wurtzite BeO [P63mc], +2% biaxial strain in the (10-10) plane; WC; calculated minimum direct band gap: 6.994 eV; vs experiment: unstrained BeO (P63mc): band gap = 10.6 eV
ZnSnTe₂ [R3̄m, #166]; WC; calculated bandgap energy: 0.00 eV
CoNi₇ [Cmmm, #65]; DFT-r2SCAN (remark: doubtful: the run may have ended in a false, metastable or unconverged electronic or spin state); magnetic moment: 0.62 μB per atom
Sn₂PtS₃Se₃ [P3m1, #156], +2.4% axial strain in the [0001] direction; r2SCAN+rVV10; calculated bandgap energy: 0.54 eV
SnHfSiGeO₇ [P1, #1]; PET-OMAD-S (machine-learned potential); average volume per atom: 13.1 Å3/atom
La₂AgSi₃ [P6̄m2, #187]; DFT-r2SCAN; c-axis resistivity scaling figure of merit (ρ0λ): 56.92 10⁻¹⁶ Ω m²
LaIrGa₅ [P4/mmm, #123]; HSE03; bulk modulus B: 91 GPa
Al3Co2 [P-3m1]; PET-OMat-S (machine-learned potential); bulk modulus B: 136 GPa
SrThBr₆ [C2/m, #12]; DD-RSH-CAM; calculated bandgap energy: 6.46 eV
vanadium [Fm3̄m, #225]; MEAM (force field); structural energy difference ΔE relative to the bcc phase: 76.52 meV per atom
beta-SeO2 [Pmc21], +1.6% biaxial strain in the (001) plane; HSE06+D3(BJ); calculated bandgap energy: 5.14 eV
BaZnGa₃ [I4̄m2, #119]; optB86b-vdW; average volume per atom: 22.0 Å3/atom
GaIn3As4 [P-3m1]; DFT-r2SCAN; E_form: -0.07 eV atom⁻¹
PbHgS₂ [Pmc2₁, #26]; HSE03; average volume per atom: 30.3 Å3/atom
KGeP [P3m1, #156]; PET-MAD-S 1.6+D3(BJ) (machine-learned potential); arithmetic mean of the Voigt and Reuss shear moduli: 28.82 GPa; E_VRH: 70.39 GPa; stiffness matrix element C11: 88.36 GPa; stiffness matrix element C12: 19.35 GPa; stiffness matrix element C13: 23.76 GPa; stiffness matrix element C33: 69.81 GPa
HfSi₃C₄ [P4̄m2, #115]; DFT-PBEsol (remark: doubtful: the cell is unstable against strain in DFT); stiffness matrix element C11: 411.3 GPa; stiffness matrix element C12: 41.53 GPa; stiffness matrix element C13: 133.3 GPa; stiffness matrix element C33: 335.3 GPa; stiffness matrix element C44: -18.83 GPa